First-principles data

free-standing (001) slab of polar orthorhombic (Pca21) HfO2 with 6 cation layers, polar c axis, 2 H2O adsorbed on each surface per 26 Å² cell, surfaces labeled by the as-cut polarization by r²SCAN+rVV10 (remark: not checked against measurements; the film left that phase as it relaxed, and what it became depends on the search) → ⟨q_Bader⟩ of cations in cation layer 1 (numbered from the surface that P points to) 2.66 e, ⟨q_Bader⟩ of cations in cation layer 2 (numbered from the surface that P points to) 2.65 e, ⟨q_Bader⟩ of cations in cation layer 3 (numbered from the surface that P points to) 2.65 e, ⟨q_Bader⟩ of cations in cation layer 4 (numbered from the surface that P points to) 2.65 e, ⟨q_Bader⟩ of cations in cation layer 5 (numbered from the surface that P points to) 2.65 e, ⟨q_Bader⟩ of cations in cation layer 6 (numbered from the surface that P points to) 2.66 e
free-standing (001) slab of polar orthorhombic (Pca21) ZrO2 with 6 cation layers, polar axis ∥ c, 2 (O → 2 F)/27 Å² on each face, +/− faces defined by as-cut P by r²SCAN+rVV10 (remark: not checked against measurements; the film left that phase as it relaxed, and what it became depends on the search) → ⟨q_Bader⟩ of cations in cation layer 1 (numbered from the surface that P points to) 2.78 e, ⟨q_Bader⟩ of cations in cation layer 2 (numbered from the surface that P points to) 2.68 e, ⟨q_Bader⟩ of cations in cation layer 3 (numbered from the surface that P points to) 2.67 e, ⟨q_Bader⟩ of cations in cation layer 4 (numbered from the surface that P points to) 2.67 e, ⟨q_Bader⟩ of cations in cation layer 5 (numbered from the surface that P points to) 2.68 e, ⟨q_Bader⟩ of cations in cation layer 6 (numbered from the surface that P points to) 2.78 e